{"compound": "the reaction Ru(acac)2(CO)2* → Ru(acac)2(CO)* + CO* on Ru(10-15) precovered with 1.2 acac per nm²", "system": "1.69 nm² cell, acac: acetylacetonate", "method": "rev-vdW-DF2", "remark": "this method missed its lab check on clean surfaces' barriers; any barrier to entering the layer is left out", "transition-state level on the energy profile, with the gas-phase reactant as zero [eV]": -2.48}
{"compound": "dried amorphous SiO2, with strained, exposed Si and 1.4 free OH per nm²", "system": "reaction O-H* + Si2Cl6 → O-Si(SiCl3)Cl2* + HCl (first ligand exchange; SiCl3 = trichlorosilyl), simulation box cross-sectional area: 1.45 nm2", "method": "transition-state theory on rev-vdW-DF2//r2SCAN+rVV10", "remark": "r2SCAN+rVV10 missed its lab check on barriers; may bind too strongly, as part of the slab is held; one patch of a glass that a learned potential made", "base-10 log of the elementary-step rate constant, in s⁻¹, from the adsorbed initial state at 100 °C": -0.1, "base-10 log of the elementary-step rate constant, in s⁻¹, from the adsorbed initial state at 200 °C": 2.2, "base-10 log of the elementary-step rate constant, in s⁻¹, from the adsorbed initial state at 300 °C": 3.8, "base-10 log of the elementary-step rate constant, in s⁻¹, from the adsorbed initial state at 400 °C": 4.9}